compound & space group & system & functional & remark & result \\
\hline
N on O's site in amorphous In-Ga oxide (In:Ga = 1:1) & - & at an O site originally bonded to Ga at 1.81 Å, In at 2.05 Å, In at 2.21 Å & HSE06 (relaxed in HSE06) & a learned potential made the glass; not checked against measurements, and a related check on crystals missed; one site in one model & effective correlation energy U_eff -0.19 eV \\
TiN (titanium nitride) & Fm-3m, No. 225 & (110) cleavage, cleaved between atomic layers 1.50 Å apart, each surface terminated by both Ti and N & r²SCAN & r2SCAN probably overstates the clean faces' magnetism & unrelaxed separation energy at an opening displacement of 1.05 Å 3.983 J m⁻²; unrelaxed separation energy at an opening displacement of 1.4 Å 4.985 J m⁻²; unrelaxed separation energy at an opening displacement of 1.9 Å 5.777 J m⁻²; unrelaxed separation energy at an opening displacement of 2.6 Å 6.262 J m⁻²; unrelaxed separation energy at an opening displacement of 3.6 Å 6.516 J m⁻²; ideal work of separation (rigid, fully separated) 6.623 J m⁻² \\
thermal AB-cycle ALD of RuAl (A = RuO4, B = AlH(CH3)2) on Al-terminated RuAl(100) & - & doses: 10 Pa for 2 s then 100 Pa for 10 s, with 5 s purges & a mean-field microkinetic model on rev-vdW-DF2 (worse than guessing on published processes) & this model missed its lab check; saturation is unsure, as dense layers rebuild the surface; no growth of RuAl, with solid Al2O3 favoured; that may be false, as this functional puts deposition too far uphill & net number of Al atoms deposited per unit area per cycle at 100 °C 0.00 atoms/nm²; net number of Ru atoms deposited per unit area per cycle at 100 °C 0.00 atoms/nm²; net number of Al atoms deposited per unit area per cycle at 200 °C 0.00 atoms/nm²; net number of Ru atoms deposited per unit area per cycle at 200 °C 0.00 atoms/nm² \\
gaseous Zr(OH)2⁻ & - & anion of: dihydroxozirconium & ωB97M-V//ωB97X-D3(BJ) & - & GS spin multiplicity 2 \\